Within r²SCAN, a slab model of the (100) surface of Pd$_2$InSb (approximately 8 Å thick, indexed in the unit cell of the ordered structure) is found to have an electron work function of 4.48 eV. Within GGA-PBE, the (11-20) surface of TiHfCN (space group R3m) (7.9 Å film) is found to have an electron work function of 3.29 eV. Within RPBE, the (10-10) surface of NiMn (space group R-3m) (7.7 Å film) (remark: doubtful) is found to have an electron work function of 4.43 eV. the (010) In$_2$SbBi surface (space group No. 11) (7.2 Å thick film) was studied in LDA, where its electron work function equals 4.29 eV. A nanosheet of MoReS$_4$ (space group No. 8) (layer count 2) was studied in MS2, where its electron work function equals 4.53 eV. A slab model of the (100) surface of TiGa$_3$ (film thickness ~8 Å) was studied in r²SCAN, where its electron work function equals 4.47 eV. A slab model of the (001) surface of HfNi (t ≈ 8 Å, outermost Hf atoms replaced with Zr) was studied in optB88-vdW, where its electron work function equals 4.16 eV. Within GGA-PBE, a (311) film of Au (about 9 Å thick, with Pt for the outermost Au) is found to have an electron work function of 5.37 eV. Within RPBE, a substitutional P impurity at the O site in a sheet of H$_2$CdO$_2$ (with 12.5% phosphorus) (remark: doubtful) is found to have an electron work function of 2.96 eV. Within PW91, a slab model of the (001) surface of TiAl$_2$ (t ≈ 12 Å, outermost Al atoms replaced with Si) is found to have an electron work function of 3.93 eV. Within LDA, a nanosheet of InSbTe$_3$ (space group No. 160) (layer count 2) (remark: doubtful) is found to have an electron work function of 4.78 eV. the (11-20) NiAuCu$_2$In$_2$ surface (space group No. 156) (8.8 Å thick film) was studied in LDA, where its electron work function equals 4.56 eV.